Task: estimate the r2SCAN, quasi-harmonic to first order result for TmRu3B2 in P6/mmm.
Answer: thermal expansion coefficient along the c axis at 300 K calculated with r2SCAN 7.1 ppm/°C

Q: What does r2SCAN, quasi-harmonic to first order give for Li2ZrN2 in P-3m1?
A: The thermal expansion coefficient along the c axis at 300 K calculated with r2SCAN is 15.1 ppm/°C.

Task: estimate the r2SCAN, quasi-harmonic to first order result for ThOsBN in P4/nmm.
Answer: thermal expansion coefficient along the c axis at 300 K calculated with r2SCAN 5.7 ppm/°C